BN in F-43m, S on N's site next to interstitial H, charge +1, spin 1/2, about Cs symmetry, nucleus: N with 1 H at 1.03 Å and 3 B at 1.53 to 1.54 Å, 2.37 Å from the atom with the most spin
functional: r2SCAN on HSE06 geometries
remark: this charge is never the stable one
e²Qq/h (¹⁴N): 0.35 MHz
spin density integrated over the atom's Voronoi cell: 0.158 electrons

wurtzite AlN, substitutional lithium impurity at the aluminum site neighboring a nitrogen vacancy (Li(Al)–V(N)), charge 0, spin 1/2, about Cs symmetry, nucleus: N with 4 Al at 1.84 to 1.93 Å, 3.14 Å from the atom with the most spin, mean of 2 alike
functional: r2SCAN on HSE06 geometries
e²Qq/h (¹⁴N): 0.42 MHz
spin density integrated over the atom's Voronoi cell: 0.029 electrons